First-principles data

According to mTASK, KRbU2O6 (Fm-3m) has a magnetization M of 0.20 μ_B/atom.

According to r2SCAN, the sodium nickel oxide (010) surface (P2_1/c) (t_film = 6.0 Å) has a magnetization M of 0.25 μ_B/atom.

At the vdW-DF-C09 level, Ti2Cu3Ga (P2/m) shows a magnetization M of 0.24 μ_B/atom.

At the PBEsol level, the (001) surface of IrCo8 (I4/mmm) (5.3 Å film) shows a magnetization M of 1.71 μ_B/atom.

According to r2SCAN+SOC, intermetallic Ti2Pd2Sn (R-3m) has a magnetization M of 0.42 μ_B/atom.

According to LDA, the intermetallic RhPd3 (100) surface (I4/mmm) (t_film = 7.7 Å) has a magnetization M of 0.00 μ_B/atom.

According to HSE06+D3, CuC4N2H4Cl2 (C2/m) has a magnetization M of 0.08 μ_B/atom.

At the r2SCAN level, the intermetallic Zr5RuCo4 (110) surface (P4/mmm) (t_film = 4.5 Å) shows a magnetization M of 0.03 μ_B/atom.

According to HSE06, CuCeOS (P4/nmm) has a magnetization M of 0.25 μ_B/atom.

According to r2SCAN, the (100) surface of MnCo5Ga2 (I4/mmm) (4.0 Å film) has a magnetization M of 1.55 μ_B/atom.

At the PBEsol level, the intermetallic MnCu2Ga (110) surface (Fm-3m) (t_film = 6.2 Å) shows a magnetization M of 0.96 μ_B/atom.

According to rVV10, a nanosheet of HfZrV2Se8 (hafnium zirconium vanadium selenide) (C2/m) (2-layer-thick film) has a magnetization M of 0.18 μ_B/atom.

According to r2SCAN+rVV10, the (010) surface of BaSrCrO4 (barium strontium chromium oxide) (P2_1/m) (t_film = 8.7 Å) has a magnetization M of 0.29 μ_B/atom.

At the vdW-DF-cx level, the intermetallic FePd2Ni6 (100) surface (C2/m) (t_film = 10.2 Å) shows a magnetization M of 0.84 μ_B/atom.

According to rVV10, Ti2ZrMoSe8 (titanium zirconium molybdenum selenide) (C2/m) has a magnetization M of 0.14 μ_B/atom.

At the PBEsol level, the intermetallic Co3Ni (100) surface (I4/mmm) (t_film = 5.2 Å) shows a magnetization M of 1.48 μ_B/atom.

At the LDA level, Heusler AlCo2Nb shows a magnetization M of 0.45 μ_B/atom. As measured, it has a saturation moment per atom of 0.338 μB (at 4.2 or 5 K).

According to PBEsol, intermetallic TaCo2Ni (I-4m2) has a magnetization M of 0.39 μ_B/atom.

At the LDA level, the (110) surface of VRuCoGa (F-43m) (4.1 Å film) shows a magnetization M of 0.00 μ_B/atom.

According to r2SCAN, intermetallic Ti2CrIr (Fm-3m) has a magnetization M of 0.21 μ_B/atom.

According to rMGGAC, FrCrSe2 (francium chromium selenide) (R3m) has a magnetization M of 0.75 μ_B/atom.

According to r2SCAN, the hexagonal cesium vanadium trichloride (10-10) surface (t_film = 12.4 Å) (remark: not the ground state) has a magnetization M of 0.60 μ_B/atom.

According to r2SCAN, the (010) surface of V5Mn6Ge (Cmmm) (18.1 Å film) (remark: doubtful) has a magnetization M of 0.50 μ_B/atom.

According to PBEsol, MnCaOS (Cmc2_1) (remark: not the ground state) has a magnetization M of 1.25 μ_B/atom.